First-principles data

According to r2SCAN+U, the barium cobalt fluoride Ba₂CoF₆ in P1̄ (at 300 K) has a lattice thermal conductivity κ_L of an individual 100 nm crystallite along the a axis of 1.5 W/m·K, a lattice thermal conductivity along the b axis within a single 100 nm grain of 1.5 W/m·K and a lattice thermal conductivity κ_L of an individual 100 nm crystallite along the c axis of 0.93 W/m·K. According to r²SCAN, RbSF₅ in Pnma has an average frequency weighted by the Rb partial VDOS of 71 cm⁻¹, an average frequency weighted by the S partial VDOS of 456 cm⁻¹ and an average frequency weighted by the F partial VDOS of 289 cm⁻¹. According to r2SCAN + spin-orbit coupling, kesterite-type Cu₂ZnGeTe₄ (remark: The undoped crystal's own electrons and holes change the coefficient by 10 μV/K or more up to 10²⁰ per cm³ at 300 K, up to 10²⁰ at 600 K and up to 10²⁰ at 900 K, and the second set's often at heavier doping and lower temperature too. Those values, of which some even have their sign reversed, hang on the overlap, and on giving electrons and holes the same relaxation time. r2SCAN can close a real gap. HSE06 gives these bands a gap of 0.37 eV) has an equilibrium electron-hole pair density of the undoped crystal at 300 K of 2.1e+19 cm^-3, an equilibrium electron-hole pair density of the undoped crystal at 600 K of 4e+19 cm^-3 and an equilibrium electron-hole pair density of the undoped crystal at 900 K of 7.3e+19 cm^-3. At the r²SCAN level, PdCuAsO in P4/nmm (at 300 K) shows a median group velocity of heat-carrying phonons along the direction of lowest thermal conductivity of 1.1 km s⁻¹ and a median τ of heat-carrying phonons along the direction of lowest κ of 27 ps.